DFT results

optB86b-vdW on r2SCAN geometries predicts that Re diffusion by exchange with a vacancy in hexagonal NbN (niobium nitride) [P-6m2] (Nb-site substitutional–vacancy pair, vacancy also on the Nb site) (remark: not checked against measurements; activation energies built on it missed their lab check) has a migration barrier (along [001]) of 3.12 eV, a upper bound on the migration barrier (in all three dimensions) of 3.31 eV and a top of the highest hop in which the guest moves (above the lowest guest-vacancy pair) of 1.47 eV.
RPBE gives diffusion of the interstitial C along the Σ3 (112)[1-10] symmetric tilt grain boundary in CsCl-type RhAl (remark: not checked against measurements) a migration barrier (along [1-10]) of 1.47 eV, a migration barrier (along [11-1]) of 1.51 eV, a migration barrier in the easiest direction minus the bulk's of 0.99 eV and a migration barrier in the easiest direction minus the bulk's, plus the segregation energy of -0.82 eV.
RPBE on r2SCAN geometries predicts that Zn migration by the interstitial mechanism in NbSi2 [P6222] (remark: not checked against measurements) has a migration barrier (along [100]) of 0.65 eV, a migration barrier (in all three dimensions) of 0.97 eV and a solution energy at the highest saddle (against bulk Zn) of 4.06 eV.
optB86b-vdW on r2SCAN geometries predicts that Pd migration by the interstitial mechanism in Ti2CN [I41/amd] (an ordered alloy) (remark: not checked against measurements) has a migration barrier (along [100]) of 2.04 eV, a migration barrier (in all three dimensions) of 2.31 eV, a solution energy at the highest saddle (against bulk Pd) of 9.83 eV, an energy of the true interstitial above the lowest form, where it takes a host atom's site of 1.47 eV and a migration barrier as a true interstitial, never resting on a host atom's site of 0.57 eV.
r2SCAN gives Cr migration by the vacancy mechanism in Ta2N [P-31m] (on Ta's site, paired with a vacancy of Ta) (remark: not checked against measurements; activation energies built on it missed their lab check) a migration barrier (within the (001) plane) of 3.24 eV, a upper bound on the migration barrier (in all three dimensions) of 3.88 eV and a top of the highest hop in which the guest moves (above the lowest guest-vacancy pair) of 2.63 eV.
RPBE predicts that a single Mo vacancy on MoSi2(110) (C11b structure, Mo/Si termination) (ideal bulk-truncated surface) (remark: the same calculation in r2SCAN missed its lab check on pure metals' adatoms; a lower path may exist; uses lower magnetic states in which it wasn't relaxed; this ideal face wouldn't be stable in equilibrium) has a migration barrier (along [-110]) of 2.00 eV and a migration barrier (across [-110]) of 2.21 eV.
HSE06 gives Zn interstitial migration in theta-Al2O3 [C2/m] (path: the lowest for long-range travel along one line, charge +2) (remark: not checked against measurements) a migration barrier of 1.00 eV, a migration volume (positive if pressure raises the barrier) of -1.1 Å³, a slope of the migration barrier with tensile biaxial strain in the (001) plane of -174 meV/% and a slope of the migration barrier with tensile strain under uniaxial stress along [100] of -28 meV/%.
PBEsol on r2SCAN geometries gives La migration by the vacancy mechanism in Nb4N3 [I4/mmm] (on Nb's site, paired with a vacancy of Nb) (remark: not checked against measurements; activation energies built on it missed their lab check) a migration barrier (within the (001) plane) of 3.41 eV, a upper bound on the migration barrier (in all three dimensions) of 4.70 eV and a top of the highest hop in which the guest moves (above the lowest guest-vacancy pair) of 3.20 eV.
RPBE predicts that diffusion of the Co vacancy along the coincidence interface of B20 CoSi(001) with Ru(0001) (matched at 5:15 surface cells, rotated by 11.6°, Ru strained by 2.5% and -1.4%) (remark: the same calculation in r2SCAN missed its lab check; an idealized interface; not relaxed in its magnetic state; the interface was relaxed in a higher electronic state) has a migration barrier (along [100]) of 2.27 eV and a migration barrier (along [010]) of 2.27 eV.
HSE06 predicts that Al interstitial migration in α-quartz GeO2 [P3121] (path: the lowest for long-range travel, charge +1) (remark: not checked against measurements) has a migration barrier of 2.97 eV, a migration volume (positive if pressure raises the barrier) of -32.6 Å³, a slope of the migration barrier with tensile biaxial strain in the (001) plane of 122 meV/%, a slope of the migration barrier with tensile strain under uniaxial stress along [100] (minimum over orientations) of 16 meV/% and a slope of the migration barrier with tensile strain under uniaxial stress along [100] (maximum over orientations) of 76 meV/%.
r2SCAN gives Sb migration by the vacancy mechanism in ZrN [Fm-3m] (on Zr's site, paired with a vacancy of Zr) (remark: not checked against measurements; activation energies built on it missed their lab check) a migration barrier (in all three dimensions) of 3.74 eV and a top of the highest hop in which the guest moves (above the lowest guest-vacancy pair) of 1.23 eV.
RPBE on r2SCAN geometries gives Na migration by the interstitial mechanism in Ni3Si [Pm-3m] (remark: not checked against measurements) a migration barrier (in all three dimensions) of 1.56 eV and a solution energy at the highest saddle (against bulk Na) of 7.13 eV.